r²SCAN predicts that the Zn5Rh8B4(010) surface [Cmmm] (3 Zn termination above 2 Rh and, on the other side, 2 Rh termination above Rh) has a surface energy averaged over both terminations of 1.85 J/m^2 and a tensile surface stress averaged over both faces and all in-plane directions of 0.9 N/m.
r²SCAN gives the SnPdIrMg(111) surface [F-43m] (Pd termination above Sn and, on the other side, Mg termination above Ir) a surface energy averaged over both terminations of 1.11 J/m^2 and a tensile surface stress averaged over both faces and all in-plane directions of 2.0 N/m.
r²SCAN predicts that the AlCuPdSr(10-14) surface [R3m] (half a plane of Cu termination above SrAl and, on the other side, half a plane of Cu termination above Pd) has a surface energy averaged over both terminations of 1.01 J/m^2 and a tensile surface stress averaged over both faces and all in-plane directions of 0.8 N/m.
r²SCAN predicts that the Zn2RuSc3(100) surface [P4/mmm] (3 Sc termination above RuZn2 and, on the other side, RuZn2 termination above 3 Sc) has a surface energy averaged over both terminations of 1.81 J/m^2 and a tensile surface stress averaged over both faces and all in-plane directions of 1.5 N/m.
r2SCAN+rVV10 predicts that the ordered Ga0.75Al0.25Sb(110) surface [P-43m] (Ga2Sb2 termination above GaAlSb2 and, on the other side, GaAlSb2 termination above Ga2Sb2) has a surface energy averaged over both terminations of 0.71 J/m^2 and a tensile surface stress averaged over both faces and all in-plane directions of 0.5 N/m.
r²SCAN predicts that the (110) surface of Y4Ge3 [I-43d] (ending in half a plane of Ge over YGe) has a surface energy averaged over both terminations of 1.43 J/m^2 and a tensile surface stress averaged over both faces and all in-plane directions of 0.1 N/m.
r²SCAN predicts that the GaPdZnO4(110) surface [C2/m] (Pd termination above Zn and, on the other side, Zn termination above 4 O) has a surface energy averaged over both terminations of 1.02 J/m^2 and a tensile surface stress averaged over both faces and all in-plane directions of 0.3 N/m.
r²SCAN gives the IrMgNd4(100) surface [F-43m] (half a plane of Mg termination above 2 Ir and, on the other side, half a plane of Mg termination above Nd) a surface energy averaged over both terminations of 1.05 J/m^2 and a tensile surface stress averaged over both faces and all in-plane directions of 0.4 N/m.
r²SCAN gives the Ga6La4O15(110) surface [Ima2] (half a plane of Ga termination above O) a surface energy averaged over both terminations of 1.29 J/m^2, an occupied surface-state level above the bulk VBM of 0.43 eV, an E_CBM − E_SS (lowest unoccupied surface state) of 0.65 eV and a tensile surface stress averaged over both faces and all in-plane directions of -0.2 N/m.
r²SCAN predicts that the Al2NiZr6(11-20) surface [P-62m] (Zr termination above 2 Zr and, on the other side, 2 Zr termination above NiAl2) has a surface energy averaged over both terminations of 1.82 J/m^2 and a tensile surface stress averaged over both faces and all in-plane directions of 1.2 N/m.
r²SCAN predicts that the TaTiO4(110) surface [Cmmm] (O termination above Ti and, on the other side, O termination above Ta) has a surface energy averaged over both terminations of 1.25 J/m^2 and a tensile surface stress averaged over both faces and all in-plane directions of 0.9 N/m.
r²SCAN predicts that the L21 AlFeCo2(111) surface (Al termination above Co and, on the other side, Co termination above Fe) has a surface energy averaged over both terminations of 2.98 J/m^2 and a tensile surface stress averaged over both faces and all in-plane directions of 1.7 N/m.
r²SCAN predicts that the PdSrSi3(101) surface [I4mm] (half a plane of Sr termination above Si) has a surface energy averaged over both terminations of 1.01 J/m^2 and a tensile surface stress averaged over both faces and all in-plane directions of 1.3 N/m.
r²SCAN gives the (100) surface of Mg2Si2AsP3 [C2] (ending in half a plane of AsP over MgSi) a surface energy averaged over both terminations of 1.10 J/m^2, an occupied surface-state level above the bulk VBM of 0.81 eV, an E_CBM − E_SS (lowest unoccupied surface state) of 0.38 eV and a tensile surface stress averaged over both faces and all in-plane directions of 1.2 N/m.
r²SCAN predicts that the ZnSrTeO5(001) surface [C2/c] (half a plane of SrZnO termination above 2 O) has a surface energy averaged over both terminations of 1.29 J/m^2, an occupied surface-state level above the bulk VBM of 0.30 eV and a tensile surface stress averaged over both faces and all in-plane directions of 0.1 N/m.
r²SCAN gives the Zn2Rh4HfSi(100) surface [P4/mmm] (Rh2ZnSi termination above HfRh2Zn and, on the other side, HfRh2Zn termination above Rh2ZnSi) a surface energy averaged over both terminations of 1.96 J/m^2 and a tensile surface stress averaged over both faces and all in-plane directions of 4.2 N/m.